Ag1 Ba1 Pd1 Sb2 (Cmme), substitutional Bi on the Sb site (4-fold site), 1 in every 12 substituted
functional: DFT-HSE06
substitution energy: 0.32 eV

Ga6P5Sb (Cm), In substituting for Ga (site 1 of 4), 1 in 18
functional: DFT-r2SCAN
substitution energy: 0.27 eV

Ag2 Cd1 Ge1 S4 (Pna2_1), substitutional Sn on the Ge site, 1 in every 4 substituted
functional: PBEsol+D3
remark: doubtful: it includes the strain energy of another functional's geometry
substitution energy: 0.06 eV

stannite-type CZGSe, substitutional Sn on the Se site, 1 in every 16 substituted
functional: r2SCAN+D3(BJ)
substitution energy: 2.17 eV

Pd2 Sc2 Sn1 (P4/mbm), substitutional Ga on the Sn site, 1 in every 6 substituted
functional: DFT-r2SCAN
substitution energy: 0.39 eV

stannite CZTSe, substitutional Ir on the Sn site, 1 in every 4 substituted
functional: SCAN+rVV10
remark: doubtful: it includes the strain energy of another functional's geometry
substitution energy: 2.12 eV

Zr4InN2 (Cmcm), Ga substituting for In, 1 in 4
functional: r2SCAN+D3(BJ)-ATM
remark: doubtful: it includes the strain energy of another functional's geometry
substitution energy: -0.87 eV

ordered WS0.25Te1.75 (P3m1), substitutional As on the Te site (site 1 of 7), 1 in every 28 substituted
functional: DFT-HSE06
remark: doubtful: it includes the strain energy of another functional's geometry
substitution energy: 0.77 eV